hexagonal CsCrCl3 (space group P63/mmc, hexagonal), FM spin arrangement | DFT-PBE | magnetic moment 0.80 μB/atom
BaCr3O7 (space group Pmmn, orthorhombic) | PBE+U | magnetic moment 0.55 μB/atom
Ga3AlAs4 (space group R3m, rhombohedral) | GFN1-xTB (tight binding) | volume 23.4 Å³/atom
BeCo (space group Pm-3m, cubic) | revTPSS | magnetic moment 0.18 μB/atom
AsScSeTe2 (space group R3m, rhombohedral) | PBE+D3(BJ) | volume 25.5 Å³/atom
AgCrSnO4 (space group Imma, orthorhombic) | PBE+U | magnetic moment 0.00 μB/atom
Ga2PSb (space group P3m1, trigonal), (0001)-plane biaxial strain: +2% | DFT-PBE | density of states within about 0.2 eV of the Fermi level 0.065 states/eV per atom | energy relative to the unstrained cell 7.488 meV/atom | mean in-plane stress, positive in tension 2.391 GPa
3C-Ag | rev-vdW-DF2 | density of states within about 0.2 eV of the Fermi level 0.268 states/eV per atom | mean Fermi velocity 14.18 10⁵ m/s | shear modulus (Hill average) 30.08 GPa | Young's modulus (Hill average) 82.01 GPa | elastic constant C11 120.8 GPa | elastic constant C12 89.43 GPa [experiment: shear modulus 29 GPa (fcc), Young's modulus 82.7 GPa (293 K, isotropic aggregate), C11 124 GPa (A1, single crystal, 298 K, adiabatic), C12 89.7 GPa (fcc, single crystal, 298 K)]
MgCoO2 (space group Pmc21, orthorhombic), (001)-plane biaxial strain: -2.25% | DFT-PBEsol | lattice constant a 3.164 Å | lattice constant b 5.427 Å | lattice constant c 5.272 Å | density 4.228 g/cm³ | mean distance to the nearest neighbour 1.935 Å | shortest distance from O to its first shell of neighbours 1.931 Å
W2IrAg (space group Pmm2, orthorhombic), under 12 GPa pressure | optB86b-vdW | volume 14.8 Å³/atom
Mg6AuSb (space group Amm2, orthorhombic) | PET-OMat-S (machine-learned potential) | formation energy -0.20 eV/atom
KMn11O17 (space group R3m, rhombohedral) | PBE+U | largest spin moment on one atom 4.540 μB
SnGeSe2, atomically thin sheet | DFT-HSE06 (remark: doubtful: the k-points may have missed a band edge, or a crossing of bands) | calculated band gap 1.53 eV
AlB2N3 (space group C2/m, monoclinic) | DFT (LDA) | volume 10.0 Å³/atom
TaNb2VO10 (space group Pm), +0.75% uniaxial strain along [100] | PBE+D3(BJ) | energy relative to the unstrained cell 0.306 meV/atom | uniaxial stress, positive in tension 1.171 GPa
InAlSb2 (space group P3m1, trigonal) | GW (G₀W₀@PBE) | calculated smallest direct gap 0.936 eV